First-principles data

## amorphous-phase InGaZnO4, O atom (bonded to 1 In, 1 Ga and 2 Zn; 3.75 Å from the defect) at interstitial H (charge +1; as a hydroxyl; nearest metals Zn at 2.5 Å, In at 2.6 Å, Ga at 3.0 Å, In at 3.0 Å and In at 3.2 Å)
r²SCAN results
remark: such values missed their lab check; a learned potential made the glass; includes a lasting rearrangement of the glass
quadrupole coupling C_Q of ¹⁷O: -2.38 MHz
field-gradient asymmetry η: 0.57

## amorphous-phase Ga2O3, O atom (bonded to 3 Ga; 2.50 Å from the defect) at interstitial H (charge -1; as H on metal; nearest metals Ga at 1.6 Å, Ga at 2.2 Å, Ga at 2.5 Å, Ga at 2.6 Å and Ga at 3.2 Å)
HSE06 on r2SCAN geometries results
remark: such values missed their lab check; a learned potential made the glass; usually not the lowest form at this charge; includes a lasting rearrangement of the glass
quadrupole coupling C_Q of ¹⁷O: 6.11 MHz

## amorphous In-Ga mixed oxide with a molar In-to-Ga ratio of 2:1, O atom (bonded to 3 In and 1 Ga at 1.97 to 2.25 Å), defect-free, quenched sample 2
r2SCAN with semicore states results
remark: such values missed their lab check; a learned potential made the glass
quadrupole coupling C_Q of ¹⁷O: 2.28 MHz